Computed values

- gaseous GaF3(py), name: trifluoro(pyridine)gallium: G0W0@ωB97X-D3(BJ)//ωB97X-D3(BJ) binding energy of occupied level 1 counted down from the HOMO, degenerate levels counted once 11.1 eV
- amorphous oxide of In and Ga in the atomic ratio 1:2, metal atom (of those within 4 Å) whose 1s level changes most at interstitial H (charge +1): HSE06 on r²SCAN geometries (remark: such values missed their lab check, which had only other elements; a learned potential made the glass; some sites aren't minima in HSE06; some sites include a lasting rearrangement of the glass) mean magnitude of the ¹¹⁵In quadrupolar coupling constant C_Q over 11 sites where that atom is In 253 MHz, lower end of the range of ¹¹⁵In C_Q magnitudes at 11 indium sites 154 MHz, largest ¹¹⁵In NMR quadrupolar coupling magnitude C_Q among 11 sites where the atom in question is indium 445 MHz, 1σ dispersion in the magnitude of C_Q (e²qQ/h) for ¹¹⁵In over 11 indium sites 90 MHz, absolute value of C_Q(¹¹⁵In), averaged over the 3 sites with 5-fold oxygen coordination 218 MHz, absolute value of C_Q(¹¹⁵In), averaged over the 7 sites with 6-fold oxygen coordination 264 MHz
- F interstitial near the SiO2/Si(001) interface (model 2), interface 1, 1.3 Å on the Si side, 2 Si coordination for charge +1, 1 Si coordination for charge -1, E_F = E_V of Si, μ referenced to F2 molecules: HSE06 hybrid DFT (remark: one site in one model; includes a wider rearrangement of the stack; the defect moves or rebonds away from this site; not checked against measurements) ΔH_f (q = 0) -3.22 eV
- CH3CH2I* → C2H5* + I* on Ru(0001) with 3.1 nm⁻² of preadsorbed N,N'-dimethylacetamidinate, 1.59 nm² cell, Me-amd: N,N'-dimethylacetamidinate: harmonic transition-state theory on RPBE//rev-vdW-DF2 log10 of the reverse rate constant in s⁻¹ at 300 °C, per site at unit coverages 1.4
- amorphous SiO2 with 4.1 OH/nm², band of the C-C stretch of CH3 bonded to C (mixed with the rock of CH3 bonded to C; the higher in wavenumber of 2 such; 2 modes per cell) at the reacting site after the step O-H* + O-Hf(NEtMe)3* → (O)2Hf(NEtMe)2* + HNEtMe (earlier: Hf(NEtMe)4 binds at O-H and loses NEtMe as HNEtMe), cell covering 1.5 square nanometres: DFT (PBEsol) (remark: such values missed their lab check in r2SCAN+rVV10; one small patch, and a learned potential made the glass; the product may have lower forms) intensity-weighted average harmonic wavenumber 1048 cm-1
- rutile TiO2 with 2 Zn for Ti and 4 Ta for Ti in 12 formula units, lowest arrangement found, stress-free, space group Cmmm, the ideal rutile cell's axes a ≤ b: r²SCAN+rVV10 (remark: this method missed its lab check; undoped rutile TiO2 comes out much too soft) a-axis soft-mode frequency 64 cm-1, soft phonon frequency for polarization along b 64 cm-1, soft-mode frequency along the c axis 115 cm-1, a-axis soft-mode contribution normalized to the a-axis ionic dielectric constant 0.31, b-axis soft-mode contribution normalized to the b-axis ionic dielectric constant 0.31, soft-mode share of the c-axis lattice permittivity 0.41
- bare Ni(111), C atom (in C2H5; bonded to 3 H and C) of the adsorbed product of the step ZnEt2 → ZnEt* + Et*, coverage 1.20 per nm²: r²SCAN ΔSCF on r²SCAN+rVV10 geometries (remark: not checked against measurements; the product may have lower forms) C 1s core-level shift vs. C bonded to 3 H and C in gaseous DEZ (adsorbate-free surface work function added) -1.06 eV, initial-state part of the C 1s shift (relative to C bonded to 3 H and C in gaseous ZnEt2, after adding the adsorbate-free surface's work function) 1.36 eV, final-state (screening) part of the C 1s shift (relative to C bonded to 3 H and C in gaseous ZnEt2, after adding the adsorbate-free surface's work function) -2.42 eV
- amorphous phase of In-Ga-Zn-O with 1:3:2 cation stoichiometry, O atom (neighbours Ga at 1.85 Å (which has 4 O), Zn at 1.88 Å (4 O), Ga at 1.92 Å (4 O)), defect-free quenched configuration #8: HSE06 ΔSCF on r²SCAN geometries (remark: not checked against measurements; a learned potential made the glass) O 1s chemical shift in binding energy, referenced to the average of all O sites in the defect-free film 0.35 eV
- Sn-N bond breaking by aqueous HCl etchant on surface-oxidized Sn nitride (surface cluster model Sn(OH)3-NHSn(OH)3), via initial addition of the incoming ligand to the metal, 1 M etchant as a preformed complex, 3 added explicit waters: PBE0-D3(BJ)/SMD//B3LYP-D4 (remark: this method missed its lab check; the metal has fewer neighbors than in many solids, so may react far more easily than its film; the metal may hold too few waters; ωB97M-V's barriers on metals are below measured ones; forms with a further bridge, which can be much lower, were left out) ΔG‡ at 25 °C (maximum rise in G from the reactants or any prior minimum) 64.5 kJ mol⁻¹, base-10 logarithm of the per-bond Eyring rate in s⁻¹ at 25 °C and a pre-associated etchant concentration of 1 mol L⁻¹ 1.5
- gas-phase reaction Ru(CO)4(NH3) → Ru(CO)4 + NH3: ωB97M-V//PBE0-D3(BJ) (remark: this method missed its lab check) reaction Gibbs energy, Δ_rG, at T = 500 K and p = 1 bar 11 kJ mol⁻¹
- TaC (space group Fm-3m), unsupported (100) film with a thickness of 0.67 nm, made, number of atomic layers N = 3: RPBE on rescaled r²SCAN geometries (remark: this method missed its lab check on elements' work functions) work function 3.35 eV
- pristine (110) surface of rutile SnO2, ordered monolayer of the thiol C12H23F3S (R-SH → RS* + H*, R = 12,12,12-trifluorododecyl, H* on a surface anion): optB88-vdW on rev-vdW-DF2 geometries (remark: not checked against measurements; sensitive to the slab's thickness; a small difference, which magnifies errors) differential reaction energy per molecule from 2.33 to 3.11 molecules/nm² (negative = favorable) -2.8 eV, differential reaction energy per molecule from 3.11 to 4.66 molecules/nm² (negative = favorable) -1.2 eV
- 2H-AlN, V_Al-Ca_Al pair, M_tot = 1 μ_B at q = -1, M_tot = 2 μ_B at q = -2, metastable state at q = -2: r2SCAN meta-GGA (remark: the spin is unsure; a lower electronic state was found; the pair isn't bound at some charges; such values missed their lab check) emission linewidth at 0 K for hole capture by the -2 charge state 0.59 eV
- amorphous In-Zn oxide (In:Zn = 1:3), In atom (neighbours O at 2.07, 2.09, 2.18 and 2.21 Å; nearest metal Zn at 2.99 Å; 2.61 Å from the defect) at an O vacancy holding one H (charge 0; as H on metal; the missing O was bonded to 2 In and 2 Zn; nearest metals In at 2.0 Å, Zn at 2.1 Å, Zn at 2.3 Å, In at 2.6 Å and Zn at 2.7 Å): LAK on r²SCAN geometries (remark: not checked against measurements; a learned potential made the glass; it may ionize in a larger cell; the isotropic part lacks core polarization; this form is never the stable one in HSE06) ¹¹⁵In isotropic hyperfine coupling constant 1004 MHz, ¹¹⁵In A-tensor principal value (smallest by absolute value) 953 MHz, principal hyperfine parameter A_ii of ¹¹⁵In (second largest in magnitude) 955 MHz, A_max(¹¹⁵In) (hyperfine principal value of largest magnitude) 1102 MHz
- amorphous In2O3, O atom (bonded to 4 In; 2.81 Å from the defect) at an O vacancy (charge +2; the missing O was bonded to 3 In; nearest metals In at 2.1 Å, In at 2.2 Å, In at 2.5 Å, In at 3.4 Å and In at 3.8 Å): r2SCAN meta-GGA (remark: such values missed their lab check; a learned potential made the glass) oxygen-17 quadrupolar coupling C_Q 2.31 MHz, asymmetry η_Q of the quadrupole coupling tensor 0.06
- In vacancy in the interface region of Al2O3 on In-terminated InP(001), interface 1 (Al2O3 on the upper cation-terminated (001) face of InP), 1.2 Å into InP, bonded to 2 O + 2 P: HISS (remark: one site in one model; the defect moves or rebonds away from this site; includes a wider rearrangement of the stack; not converged with the cell's size; a charge may be bound only by the small cell; the same calculation in HSE06 missed its lab check) effective electron correlation energy, U_eff, of the defect in charge state +2 -0.42 eV, effective electron correlation energy, U_eff, of the defect in charge state +1 0.98 eV
- amorphous InGaZnO4 of low density (5.53 g/cm³), O atom (of those within 4 Å) whose 1s level changes most at an O vacancy (charge +2): HSE06 ΔSCF on r²SCAN geometries (remark: not checked against measurements; a learned potential made the glass; some sites include a lasting rearrangement of the glass) site-to-site variation (1σ) in the O 1s core-level shift across 33 sites 0.59 eV
- initially clean Si(100)-p(2×2) (asymmetric dimers) with 10.2 H/nm² added, recoil ejection of H from the surface, 3.694 eV H recoil perpendicular to and away from the surface, outermost site, 1 H–Si surface bond, cell area 1.18 nm², 0 K, one run: r²SCAN molecular dynamics potential energy gain after 2.14 fs 1.09 eV, potential energy gain after 4.94 fs 2.46 eV, potential energy gain after 9.15 fs 3.10 eV, potential energy gain after 15.17 fs 3.37 eV
- a Ga dangling bond (backed by three N) with added OH near the interface of SiO2 on the polar faces of GaN, 0.7 Å into the GaN from interface 1, the Ga face, (0001), of GaN against SiO2: HSE06 hybrid DFT (remark: one site in one model; the site was built around H, so may be tight; a lower structure may be missing; the passivant also bonds to other atoms; its depth differs with its charge; not checked against measurements) binding energy of OH (positive for bound) referenced to the free OH radical, E_F at the valence-band maximum of GaN 1.51 eV, OH binding energy vs. the free radical, positive when bound, E_F at GaN mid-gap 3.11 eV
- gaseous SbF5, name: antimony pentafluoride: binary-encounter-Bethe (BEB) theory on G0W0 levels//ωB97X-D3(BJ) (remark: not checked against measurements) σ_ion (total, electron impact, 500 eV) 5.34 Å², σ_ion (total, electron impact, 1000 eV) 3.41 Å²
- reaction SiH3CH3* → CH3* + SiH3* on Si-terminated PtSi(011) (axes b < a < c) precovered with 6.3 Cl per nm², 1.58 nm² of surface per periodic cell: RPBE//rev-vdW-DF2 (remark: only an estimate, as no saddle converged; it binds differently on the clean surface) change in apparent activation energy relative to the clean surface, both measured from the gas phase 1.49 eV
- Si-N bond scission by aqueous HF in Si(NH2)3-NH2 (a model cluster for Si3N4), 2 extra explicit H2O, [etchant] = 1 M, associative pathway: ωB97M-V/SMD//B3LYP-D4 (remark: this method missed its lab check) electronic energy ΔE of the prereaction complex referenced to the free reactants -58.8 kJ mol⁻¹, ΔE_elec of TS1 (Si-F formation) vs. separated reactants -46.8 kJ mol⁻¹, ΔE_elec of the first intermediate (adduct) vs. separated reactants -117.3 kJ mol⁻¹, electronic energy of the addition intermediate Int2 relative to the separated-reactant asymptote -117.4 kJ mol⁻¹, electronic energy ΔE of the second TS (rupture of the Si–N bond) measured from the separated reactants -89.6 kJ mol⁻¹, electronic energy of the post-reaction complex with respect to the separated reactants -160.3 kJ mol⁻¹
- SiC (space group P63mc), Si-site P impurity at the basal 90° Shockley partial dislocation with C core, 4H polytype, Burgers vector 1/3⟨1-100⟩, line along ⟨11-20⟩, glide plane (0001), core structure: glide set, with the single-period reconstruction, one defect per 12.3 Å of line: HSE06 on r²SCAN geometries (remark: not checked against measurements) stable q (core site, E_F − E_V = E_g/2) 1 e, most stable charge state in the bulk with the Fermi level at mid-gap 1 e, Fermi level above the bulk VBM at which the defect at the core changes between charge states +1 and -1 2.39 eV
- Mo3Al (space group Pm-3n), Zn_Al, rich limits from the elemental reference phases or the onset of spontaneous vacancy formation, neglecting secondary compound phases: RPBE on r²SCAN geometries (remark: not checked against measurements) heat of solution of bulk zinc at the Mo-rich limit 0.06 eV, heat of solution of bulk zinc at the Al-rich limit 0.98 eV
- clean (100) surface of copper, C atom (in C5H5; bonded to H and 2 C, and to Cu of the surface; one of 4 alike) of reacted MgCp2 (split into C5H5Mg (on Cu) and C5H5 (on Cu)), 0.99 nm⁻² coverage: r²SCAN ΔSCF on r²SCAN+rVV10 geometries (remark: its lab check passed, but had no case like this; other products may be lower) C 1s binding energy (referenced to the Fermi level, calibrated to one measured line) 284.15 eV
- gas-phase reaction HfI(OMe)3 → Hf(OMe)3 + I: a collision-limit estimate on PBE0-D3(BJ) (remark: not checked against measurements) log10(k∞,max/s⁻¹) at 200 °C -23.1, log10(k∞,max/s⁻¹) at 300 °C -15.9, log10(k∞,max/s⁻¹) at 400 °C -10.9
- Ga3AlP4 (space group P-43m), Re_Ga, ordered alloy, chemical potentials referenced to the elemental phases: HSE06 hybrid DFT (remark: a hybrid suits this metal reservoir poorly; not checked against measurements) E_form (E_F at midgap) 2.76 eV, favored charge state for the Fermi level at the gap center 0.00 e, defect formation energy of the +2 charge state for E_F at the valence band edge 2.13 eV, defect formation energy of the +1 charge state for E_F at the valence band edge 2.17 eV, defect formation energy of the 0 charge state for E_F at the valence band edge 2.76 eV, defect formation energy of the -1 charge state for E_F at the valence band edge 4.63 eV
- gas-phase protolysis Pt(CH3)3Cp + N2H4 → Pt(NH2NH)(CH3)3 + CpH: ωB97X-D3(BJ) entropy change from separated reactants to the transition state on the singlet potential energy surface at 298 K and 1 bar -200.6 J/(mol K), ΔE_ZPE (singlet TS minus separated reactants) -5.4 kJ mol⁻¹
- Na/Nb co-doped SrTiO3 perovskite (2 Na replacing Sr and 2 Nb replacing Ti per 8 f.u.), one SQS supercell relaxed to zero stress, P1 symmetry, pseudocubic a ≤ b ≤ c: DFT (PBEsol) (remark: not checked against measurements; functionals give different space groups) a 3.900 Å, lattice constant b 3.903 Å, cell length c 3.908 Å, cell volume divided by the number of formula units 59.48 Å3, avg. ∠M–X–M (X = anion linking MX₆ octahedra) 167.0 deg, largest absolute difference between a cell angle and 90° 0.1 deg
- a-SiC:H with 42 at.% H (modeled as Si40C44H60), reaction Si-CH3 + H2S → Si-SH + CH4 of one molecule with one Si-CH3 bond, for cleavage of one typical Si–C bond of length 1.86 Å, Si center bound to 4 C, departing C bound to 3 H and 1 Si, angles at C of 107°, 113° and 114° to the bond: r²SCAN+rVV10 (remark: the glass is a bond-switching model; the highest of 2 saddles) ZPE of the transition state minus that of the free gas and the empty glass 0.10 eV
- β-Si3N4(0001) covered with NH2 (6.0 nm⁻²) and NH (6.0 nm⁻²), band of the wag of NH2 bonded to Hf and Si (the 3rd highest in wavenumber of 4 such; one mode per cell) at the reacting site after the step N-H* + HfI4 → N-HfI3* + HI, cell covering 1.5 square nanometres: rev-vdW-DF2 (remark: not checked against measurements; the product may have lower forms) I_IR per cell (E ⊥ surface) 43 km/mol
- gas-phase ion-pair formation e⁻ + ZrCl3(dmae) → ZrCl2(dmae)⁺ + Cl⁻ + e⁻, dmae: 2-dimethylaminoethoxo: r²SCAN-D4//ωB97X-D3(BJ) (remark: not checked against measurements) minimum energy thermochemically required for the reaction at 0 K 7.05 eV